DFT (PBEsol) predicts that the (100) surface of CdSe (cadmium selenide) (space group Pmmn) (8.6 Å film) has a surface formation energy of 0.30 J/m2.

DFT (PBEsol) predicts that the (110) surface of GeSiC (space group I41md) (3.6 Å film) has a surface formation energy of 1.27 J/m2.

r2SCAN+D3(BJ)-ATM predicts that the (010) surface of ordered In0.6Ga0.4P0.8Sb0.2 (space group Cm) (6.2 Å film) (remark: doubtful: it includes the strain energy of another functional's geometry) has a surface formation energy of 0.83 J/m2.

DFT (r2SCAN) gives the (100) surface of CaPdCuGa2 (space group I-4m2) (6.4 Å film) a surface formation energy of 1.09 J/m2.

DFT (r2SCAN) gives the (001) surface of TaNb2 (space group I4/mmm) (4.9 Å film) a surface formation energy of 2.37 J/m2.

BLYP predicts that the (100) surface of LaCoN3 (space group P-1) (8.1 Å film) (remark: doubtful: it includes the strain energy of another functional's geometry) has a surface formation energy of 0.52 J/m2.

WC predicts that the (100) surface of CaY2As2 (space group P4/mbm) (11.6 Å film) (remark: doubtful: it includes the strain energy of another functional's geometry) has a surface formation energy of 1.40 J/m2.

DFT (r2SCAN) gives the (100) surface of RhCo2Pt (space group I-4m2) (7.4 Å film) a surface formation energy of 2.27 J/m2.

SCAN+rVV10 predicts that the (10-11) surface of Ir4Ni (space group R-3m) (9.3 Å film) (remark: doubtful: it includes the strain energy of another functional's geometry) has a surface formation energy of 3.43 J/m2.

DFT (r2SCAN) predicts that the (110) surface of Mn3Ni2 (space group P4/mmm) (7.8 Å film) has a surface formation energy of 1.87 J/m2.

hybrid DFT (HSE06) predicts that the (11-20) surface of BaCdOPo (space group P63mc) (6.7 Å film) has a surface formation energy of 0.32 J/m2.

DFT (r2SCAN) predicts that the (100) surface of Pd2Al (space group Pnma) (5.4 Å film) has a surface formation energy of 1.77 J/m2.

DFT (r2SCAN) gives the (001) surface of WMo2Si6 (space group Fmmm) (6.8 Å film) a surface formation energy of 2.27 J/m2.

PBEsol+SOC gives the (10-10) surface of Mg2FeGa3 (space group P63/mmc) (4.5 Å film) a surface formation energy of 0.94 J/m2.

PET-OMat-S (machine-learned potential) predicts that the (001) surface of V4GaS8 (space group F-43m) (9.5 Å film) has a surface formation energy of 0.28 J/m2.

DFT (r2SCAN) gives the (100) surface of BeZn3Se4 (space group I-42m) (11.0 Å film) a surface formation energy of 1.18 J/m2.

DFT (r2SCAN) predicts that the (11-20) surface of BaPdO3 (space group P63mc) (8.5 Å film) has a surface formation energy of 0.83 J/m2.

DFT (PBEsol) gives the (100) surface of LaBi2Sb2 (space group Cmcm) (6.7 Å film) a surface formation energy of 0.57 J/m2.

DFT (r2SCAN) predicts that the (110) surface of Ta2NbMo3 (space group P4/mmm) (6.8 Å film) has a surface formation energy of 2.94 J/m2.

hybrid DFT (HSE06) gives the (110) surface of CaMgCu (space group P21/c) (8.3 Å film) (remark: doubtful: it includes the strain energy of another functional's geometry) a surface formation energy of 0.84 J/m2.

BEEF-vdW predicts that the (010) surface of PtSbSe (space group Pmn21) (15.5 Å film) (remark: doubtful: it includes the strain energy of another functional's geometry) has a surface formation energy of 1.16 J/m2.

PET-OMat-S (machine-learned potential) predicts that the (100) surface of NbFeNiGa (space group I-4m2) (7.7 Å film) has a surface formation energy of 2.08 J/m2.

hybrid DFT (HSE06) predicts that the (110) surface of Sr3Mg2Au3Sn (space group Amm2) (8.2 Å film) (remark: doubtful: it includes the strain energy of another functional's geometry) has a surface formation energy of 0.73 J/m2.

r2SCAN+rVV10 predicts that the (11-20) surface of Ca2MgS3 (space group P-3m1) (9.7 Å film) has a surface formation energy of 1.11 J/m2.